a-In26Al14O60 by r2SCAN+rVV10 (remark: a learned potential made the glass) => dens. 5.775 g/cm³, E-modulus 119 GPa, cation coordination number (mean) 5.25, mean bond distance 2.048 angstrom, formation energy E_f -2.28 eV/atom
a-In13.7Sn11.1Si8.1Zn4.1O63 by r2SCAN+rVV10 (remark: a learned potential made the glass) => dens. 5.707 g/cm³, E-modulus 102 GPa, cation coordination number (mean) 5.22, mean bond distance 2.023 angstrom, formation energy E_f -2.02 eV/atom
a-Ta17.2La12.4Ti2.9O67.5 by r2SCAN+rVV10 (remark: a learned potential made the glass) => dens. 7.043 g/cm³, E-modulus 87.2 GPa, cation coordination number (mean) 6.37, mean bond distance 2.210 angstrom, formation energy E_f -3.37 eV/atom
amorphous Co50Fe28B17Ta5 by r2SCAN (remark: a learned potential made the glass) => dens. 8.791 g/cm³, mean coordination 12.3, mean bond distance 2.474 angstrom, formation energy E_f 0.00745 eV/atom
a-Al19.4Hf17.2O63.4 by r2SCAN with HSE06's shift (remark: a learned potential made the glass) => calculated E_Tauc 5.83 eV, refractive index at a wavelength of 633 nm 1.900
amorphous Ge34Te35Se31 by r2SCAN with HSE06's shift (remark: a learned potential made the glass; this method failed a lab check: Tauc gap, between like materials) => calculated E_Tauc 0.839 eV
amorphous Nb80Ti20 oxide by r2SCAN with HSE06's shift (remark: a learned potential made the glass) => calculated E_Tauc 4.11 eV
amorphous In63Si26Sn11 oxide by r2SCAN (remark: a learned potential made the glass) => low-frequency dielectric constant 12.1
a-Al14.4Y14Sc11.6O60 by HSE06 (remark: a learned potential made the glass) => calculated bandgap with tail states 5.20 eV
a-Hf22.1Al7.4La2.8Zr2.8O65 by r2SCAN+rVV10 (remark: a learned potential made the glass) => dens. 7.879 g/cm³, E-modulus 134 GPa, cation coordination number (mean) 6.17, mean bond distance 2.104 angstrom, formation energy E_f -3.64 eV/atom
a-Al18.2Ta12.3Ti3.8O65.7 by r2SCAN with HSE06's shift (remark: a learned potential made the glass) => calculated E_Tauc 4.51 eV, refractive index at a wavelength of 633 nm 1.934
a-Zr20Si10.8Al3O66.2 by r2SCAN with HSE06's shift (remark: a learned potential made the glass) => calculated E_Tauc 5.32 eV, refractive index at a wavelength of 633 nm 1.933
a-In16.6Hf9.5Sn6.7W2.5O64.7 by r2SCAN (remark: a learned potential made the glass) => low-frequency dielectric constant 17.4
amorphous Si39Sr39Ta22 oxynitride with 23% N by a learned potential => dens. 4.691 g/cm³, atomic number density ρ0 65.96 atoms/nm³, mean coordination number (CN) of cations 5.393
a-AsSe (atomic ratio As:Se = 16:84) by a learned potential => dens. 4.148 g/cm³, atomic number density ρ0 31.89 atoms/nm³, mean coordination number ⟨r⟩ 2.162
a-SiC:H (31 at.% Si, 51 at.% C and 18 at.% H, 2.512 g/cm3) by r2SCAN (remark: a learned potential made the glass) => low-frequency dielectric constant 9.46
a-Si17.4Al10.8Sr10.4O61.4 by a learned potential => dens. 3.072 g/cm³, atomic number density ρ0 69.14 atoms/nm³, mean coordination number (CN) of cations 4.828
a-In25.2Hf8.8Al4.2O61.8 by r2SCAN+rVV10 (remark: a learned potential made the glass) => dens. 7.201 g/cm³, E-modulus 116 GPa, cation coordination number (mean) 5.65, mean bond distance 2.112 angstrom, formation energy E_f -2.43 eV/atom
amorphous Al71Hf29 oxynitride with 11% N by r2SCAN with HSE06's shift (remark: a learned potential made the glass) => calculated E_Tauc 5.01 eV, refractive index at a wavelength of 633 nm 1.874
CoFeWB amorphous alloy (atomic ratio Co:Fe:W:B = 39:38:10:13) by r2SCAN (remark: a learned potential made the glass) => dens. 9.584 g/cm³, mean coordination 12.4, mean bond distance 2.514 angstrom, formation energy E_f 0.111 eV/atom
a-AsSbSeS (atomic ratio As:Sb:Se:S = 17:23:21.6:38.4) by HSE06 (remark: a learned potential made the glass) => calculated band gap excluding tail states 2.31 eV
a-In21Sn15.8O63.2 by r2SCAN (remark: a learned potential made the glass) => low-frequency dielectric constant 15.9
a-InAsTeSe (atomic ratio In:As:Te:Se = 17:21:9:53) by r2SCAN+rVV10 (remark: a learned potential made the glass) => dens. 5.117 g/cm³, E-modulus 24.8 GPa, mean coordination 3.03, mean bond distance 2.612 angstrom, formation energy E_f -0.238 eV/atom
a-Si23Ca18.1O48.3N10.6 by r2SCAN+rVV10 (remark: a learned potential made the glass) => dens. 2.855 g/cm³, E-modulus 84.2 GPa, cation coordination number (mean) 4.91, mean bond distance 2.066 angstrom, formation energy E_f -2.84 eV/atom